Calculated properties

| Compound | System | Method | Remark | Result |
|---|---|---|---|---|
| amorphous TiO2 with 4.1 OH per nm², carrying the product of O-H* + MoO2Br2 → O-MoO2Br* + HBr | H2 adsorbed, 1.46 nm² cell | optB88-vdW//r2SCAN+rVV10 | not checked against measurements; one patch of a glass that a learned potential made; the precursor's own reaction is doubtful | molecular ΔE_ads (negative for binding) -0.12 eV |
| clean (110) surface of tantalum | inhibitor layer of butanethiol (bound by BuSH → C4H9S* + ½ H2), inhibitor coverage 0.8 nm⁻² (molecules), 1.23 nm² cell | r2SCAN+rVV10 | - | mean d_S-Ta at the adsorbate-surface interface 2.58 Å; mean Bader charge of the largest adsorbed fragment of a molecule -0.82 e; inhibitor-induced change in the dipole moment of the cell, relative to the uninhibited surface, positive if its positive end points away from the surface 0.56 e Å |
| clean (100)-oriented TiN surface | reaction CCTBA → Co2(CO)5(C6H10)* + CO* (CCTBA = dicobalt hexacarbonyl tert-butylacetylene) at a full inhibitor layer of butanethiol (bound by BuSH → C4H9S* + ½ H2; 5.6 per nm²), less one molecule per cell,, in-plane cell area 1.78 nm², pressure of the gas 10 Pa | transition-state theory on rev-vdW-DF2//r2SCAN+rVV10 | not checked against measurements; from a constrained structure, not a true saddle; its electronic state is in doubt; the final products' energy is unknown; the reference layer relaxed to a lower form; with estimated vibrations | log10 of the net rate per site in s⁻¹ at 150 °C, for this reaction in the absence of competing ones -59.5; log10 of the net rate per site in s⁻¹ at 250 °C, for this reaction in the absence of competing ones -48.6; log10 of the net rate per site in s⁻¹ at 350 °C, for this reaction in the absence of competing ones -41.1 |
| (0001) surface of ruthenium with all fcc hollow sites occupied by hydrogen atoms | reaction Ru(dmbd)(CO)3 → Ru(CO)3* + dmbd* (Ru(dmbd)(CO)3 = tricarbonyl(2,3-dimethylbutadiene)ruthenium), A = 1.01 nm² per cell | rev-vdW-DF2//r2SCAN+rVV10 | not checked against measurements | reaction energy to the adsorbed products, relative to the separated reactants -0.54 eV |
| clean (110) surface of tungsten | reaction [C6H6N]* + HfI4 → I* + [C6H6N]HfI3* at a full inhibitor layer of aniline (bound by aniline → C6H6N* + ½ H2; 2.7 per nm²), in-plane cell area 1.48 nm², pressure of the gas 10 Pa | transition-state theory on r2SCAN+rVV10 | not checked against measurements; from a constrained structure, not a true saddle; the top may be a constrained point on the way into the layer; with estimated vibrations | Arrhenius activation energy of the reaction from the adsorbed state at 250 °C 0.32 eV; log10 of the prefactor of the reaction from the adsorbed state in s⁻¹ at 250 °C 13.1; log10 k_fwd (k_fwd in s⁻¹, adsorbed reactant) at 250 °C 10.0; log10(k_−1/s⁻¹) for the reverse step at 250 °C 3.2; log10 of the site-normalised forward rate (s⁻¹) at 250 °C, reverse step neglected 3.9 |
| amorphous HfO2 with 6.7 OH per nm², carrying the product of O-H* + RuCpEt(CO)2 → O-RuEt(CO)2* + CpH | reaction RuEt(CO)2* + H2 → RuH(CO)2* + C2H6, in-plane cell area 1.19 nm², pressure of the gas 10 Pa | transition-state theory on optB88-vdW//r2SCAN+rVV10 | not checked against measurements; one patch of a glass that a learned potential made; the precursor's own reaction is doubtful | log10 of the net rate per site in s⁻¹ at 150 °C, for this reaction in the absence of competing ones -4.5; log10 of the net rate per site in s⁻¹ at 250 °C, for this reaction in the absence of competing ones -3.1; log10 of the net rate per site in s⁻¹ at 350 °C, for this reaction in the absence of competing ones -2.1; log10 of the net rate per site in s⁻¹ at 450 °C, for this reaction in the absence of competing ones -1.4 |
| amorphous SiO2 surface bearing 4.1 OH groups per nm² | reaction O-[C3H9Si]* + Y(MeCp)3 → O-Y(MeCp)2* + [C3H9Si]MeCp (Y(MeCp)3 = tris(methylcyclopentadienyl)yttrium) at a full inhibitor layer of (dimethylamino)trimethylsilane (bound by SiMe3(NMe2) + H* → SiC3H9* + C2H7N; 2.8 per nm²), less one molecule per cell,, A = 1.45 nm² per cell | optB88-vdW//r2SCAN+rVV10 | not checked against measurements; a higher saddle may lie on the way; from a constrained structure, not a true saddle; one patch of a glass that a learned potential made; the slab has a lower form | transition-state energy relative to the separated reactants 2.14 eV; reaction barrier from the adsorbed state 3.41 eV |
| Cl- and NH-capped β-Si3N4(0001) (6.0 and 6.0 sites/nm², respectively) | reaction MoCl5 → MoCl4(Cl)* + Cl* (in which the surface's Si-Cl bond parts, with what it took from the surface in brackets), in-plane cell area 1.50 nm², pressure of the gas 10 Pa | transition-state theory on optB88-vdW//r2SCAN+rVV10 | r2SCAN+rVV10 missed its lab check on sticking probabilities | Arrhenius activation energy of the reaction from the adsorbed state at 250 °C 1.70 eV; log10 k_fwd (k_fwd in s⁻¹, adsorbed reactant) at 250 °C -4.6; log10(k_−1/s⁻¹) for the reverse step at 250 °C -4.3; base-10 logarithm of the reactive sticking coefficient, 250 °C -17.5 |
| Al2O3 (amorphous, bare surface) | reaction Ru(PhEt)(Et-chd) → Ru(PhEt)* + Et-chd (Ru(PhEt)(Et-chd) = (1-ethyl-1,4-cyclohexadiene)(ethylbenzene)ruthenium), A = 1.11 nm² per cell | ωB97M-V//r2SCAN+rVV10 | not checked against measurements; one patch of a glass that a learned potential made | reaction energy to the adsorbed products, relative to the separated reactants -1.07 eV; overall reaction energy, separated reactants to separated products 0.01 eV; energy of desorption of the volatile product 1.08 eV |
| wz-CoO(0001) with 5.7 bridging OH nm⁻², as a model of the native oxide on cobalt | reaction Ru(tmm)(CO)3 → C7H5O3Ru* + H* (by C-H scission, and then H2O leaves to the gas; Ru(tmm)(CO)3 = tricarbonyl(trimethylenemethane)ruthenium) at a full inhibitor layer of 3-hexyne (bound by hexyne + H* → C6H11*; 2.8 per nm²), in-plane cell area 1.40 nm², pressure of the gas 10 Pa | transition-state theory on rev-vdW-DF2//r2SCAN+rVV10 | not checked against measurements; an unconfirmed saddle; this method nearly closes the oxide's gap; with estimated vibrations | log10 of the net rate per site in s⁻¹ at 150 °C, for this reaction in the absence of competing ones -34.0; log10 of the net rate per site in s⁻¹ at 250 °C, for this reaction in the absence of competing ones -26.9; log10 of the net rate per site in s⁻¹ at 350 °C, for this reaction in the absence of competing ones -22.1 |
| clean (111) surface of copper | reaction [C4H9S]* + Hf(OiPr)4 → OiPr* + [C4H9S]Hf(OiPr)3 (Hf(OiPr)4 = tetraisopropoxohafnium) at a full inhibitor layer of butanethiol (bound by BuSH → C4H9S* + ½ H2; 6.1 per nm²), less one molecule per cell,, in-plane cell area 1.48 nm², pressure of the gas 10 Pa | transition-state theory on r2SCAN+rVV10 | not checked against measurements; a higher saddle may lie on the way; a surface atom is drawn up, over an unknown barrier; an inhibitor lifts off the surface, over an unknown barrier; from a constrained structure, not a true saddle; the true top may be higher; with estimated vibrations | log10 of the prefactor of the reaction from the adsorbed state in s⁻¹ at 250 °C 12.5; log10 k_fwd (k_fwd in s⁻¹, adsorbed reactant) at 250 °C -16.8 |
| clean (110) surface of molybdenum | reaction Ru(EtCp)(dmpd) → C14H19Ru* + H* (by C-H scission; Ru(EtCp)(dmpd) = (2,4-dimethylpentadienyl)(ethylcyclopentadienyl)ruthenium), in-plane cell area 1.12 nm², pressure of the gas 10 Pa | transition-state theory on rev-vdW-DF2//r2SCAN+rVV10 | this method missed its lab check on sticking probabilities; a lower path may exist; assumes that the H is carried off; crowded by its periodic images; the adsorbed molecule has a nearly broken bond | log10 of the net rate per site in s⁻¹ at 150 °C, for this reaction in the absence of competing ones 4.2; log10 of the net rate per site in s⁻¹ at 250 °C, for this reaction in the absence of competing ones 4.1; log10 of the net rate per site in s⁻¹ at 350 °C, for this reaction in the absence of competing ones 4.1; log10 of the net rate per site in s⁻¹ at 450 °C, for this reaction in the absence of competing ones 4.1 |